DFT results

1. amorphous InGaZnO$_{4}$ with a low mass density of 5.53 g cm⁻³, Ga atom (bonded to 4 O; 3.43 Å from the defect) at interstitial H (charge -1; as H on metal; nearest metals In at 1.7 Å, Ga at 2.9 Å, In at 2.9 Å, Ga at 3.4 Å and Ga at 3.5 Å): LAK on r²SCAN geometries (remark: such values missed their lab check; a learned potential made the glass; usually not the lowest form at this charge; includes a lasting rearrangement of the glass; the sign means little, as η is near 1) C_Q (e²qQ/h) of ⁷¹Ga 15.9 MHz
2. amorphous Ga2O3, Ga atom (bonded to 5 O; 3.69 Å from the defect) at an O vacancy (charge +2; the missing O was bonded to 3 Ga; nearest metals Ga at 2.0 Å, Ga at 2.1 Å, Ga at 2.7 Å, Ga at 3.0 Å and Ga at 3.0 Å): HSE06 on r²SCAN geometries (remark: such values missed their lab check; a learned potential made the glass) C_Q (e²qQ/h) of ⁷¹Ga 19.8 MHz